compound, space group, functional, frequency of the highest polar LO mode [cm^-1]
POF, P2_1, r2SCAN and r2SCAN+rVV10, 1000
Rb4Al2S5, Pna2_1, r2SCAN and r2SCAN+rVV10, 519